Simulation summary

AsIn3PSb (Imm2, orthorhombic)
functional: MACE-MPA-0 (machine-learned potential)
minimum optical phonon frequency ω_min at the Γ point (imaginary modes negative): 47.88 cm-1

Cu3Au-type Au3Pd, uniaxial strain ∥ [001]: +1.5%
functional: PET-OMat-S (machine-learned potential)
minimum optical phonon frequency ω_min at the Γ point (imaginary modes negative): 83.94 cm-1

TaNb2P3 (C2)
functional: PET-OMAD-S (machine-learned potential)
minimum optical phonon frequency ω_min at the Γ point (imaginary modes negative): 109.6 cm-1

B1 columbium carbide, -1.5% (111) biaxial strain
functional: MACE-MPA-0 (machine-learned potential)
minimum optical phonon frequency ω_min at the Γ point (imaginary modes negative): 448.2 cm-1

Bi3SbS6 (R-3m)
functional: PBE+D3(BJ)
minimum optical phonon frequency ω_min at the Γ point (imaginary modes negative): 45.63 cm-1

Al4AsP3 (Amm2, orthorhombic), same cell size and shape as Ga4P3As
functional: r2SCAN meta-GGA
minimum optical phonon frequency ω_min at the Γ point (imaginary modes negative): 91.40 cm-1
one-third of the trace of the high-frequency dielectric tensor: 7.516
direction-averaged n(0): 2.741

PtSiV (F-43m, cubic)
functional: DFT (PBEsol)
minimum optical phonon frequency ω_min at the Γ point (imaginary modes negative): 252.3 cm-1

CaHf2O6Pb (P4/mmm, tetragonal)
functional: r2SCAN meta-GGA
minimum optical phonon frequency ω_min at the Γ point (imaginary modes negative): -144.8 cm-1

IrMn3Mo3Pd (Pm, monoclinic)
functional: PET-OMat-S (machine-learned potential)
minimum optical phonon frequency ω_min at the Γ point (imaginary modes negative): 84.89 cm-1

cubic trisodium bismuthide
functional: r2SCAN meta-GGA
minimum optical phonon frequency ω_min at the Γ point (imaginary modes negative): 78.62 cm-1

HfTiPt2S8 (C2/m)
functional: PET-MAD-S 1.6 (machine-learned potential)
minimum optical phonon frequency ω_min at the Γ point (imaginary modes negative): -76.80 cm-1

CuGa2Al3O8 (P1)
functional: MACE-MPA-0 (machine-learned potential)
remark: doubtful
minimum optical phonon frequency ω_min at the Γ point (imaginary modes negative): 53.11 cm-1

Ga4HgS8Zn (C2, monoclinic)
functional: PET-OMAD-S (machine-learned potential)
minimum optical phonon frequency ω_min at the Γ point (imaginary modes negative): 47.75 cm-1

SnTa2Zn (Pmmm, orthorhombic), -0.8% (001) biaxial strain
functional: DFT (PBE)
minimum optical phonon frequency ω_min at the Γ point (imaginary modes negative): -37.60 cm-1

full-Heusler AlFe2V, +2% (110) biaxial strain
functional: DFT-LDA
minimum optical phonon frequency ω_min at the Γ point (imaginary modes negative): 219.3 cm-1

CdI2-type MgI2 (P-3m1), +1.6% biaxial strain in the (0001) plane
functional: optB88-vdW
minimum optical phonon frequency ω_min at the Γ point (imaginary modes negative): 66.40 cm-1

BrClN2Ti2 (Pmm2, orthorhombic), -0.75% (001) biaxial strain
functional: MACE-MPA-0+D3(BJ) (machine-learned potential)
minimum optical phonon frequency ω_min at the Γ point (imaginary modes negative): 80.60 cm-1

CeHfN2 (P4/mmm, tetragonal)
functional: PET-OMat-S (machine-learned potential)
minimum optical phonon frequency ω_min at the Γ point (imaginary modes negative): 141.5 cm-1

Mn2Ta (P63/mmc, hexagonal), -0.8% (0001) biaxial strain
functional: CHGNet 0.3.0 (machine-learned potential)
minimum optical phonon frequency ω_min at the Γ point (imaginary modes negative): 34.71 cm-1

molybdenum(IV) telluride (MoTe2), isolated sheet, uniaxial strain εyy = +1.6%, y in-plane and ⊥ shortest lattice vector
functional: CHGNet 0.3.0+D3(BJ) (machine-learned potential)
minimum optical phonon frequency ω_min at the Γ point (imaginary modes negative): 93.83 cm-1

Al4TeSeS2 (P3m1)
functional: PBEsol+D3(BJ)+SOC
minimum optical phonon frequency ω_min at the Γ point (imaginary modes negative): 29.06 cm-1

Cd2SSe (Pmn21, orthorhombic)
functional: Stillinger-Weber (force field)
minimum optical phonon frequency ω_min at the Γ point (imaginary modes negative): 81.37 cm-1

AuInSb2 (P3m1, trigonal)
functional: DFT (PBE)
minimum optical phonon frequency ω_min at the Γ point (imaginary modes negative): 26.58 cm-1

AlAs3In2 (P3m1, trigonal), same cell size and shape as In2AlSb3
functional: MACE-MPA-0+D3(BJ) (machine-learned potential)
minimum optical phonon frequency ω_min at the Γ point (imaginary modes negative): 28.40 cm-1